Computed values

Task: estimate the r2SCAN result for the complex formed by a lanthanum dopant on a hafnium site and an aluminum dopant on a hafnium site (La_Hf–Al_Hf) in monoclinic HfO₂ [P2₁/c].
Answer: lowest energy found at a separation of 4.54 Å relative to the nearest-neighbor pair (charge state -2) 0.58 eV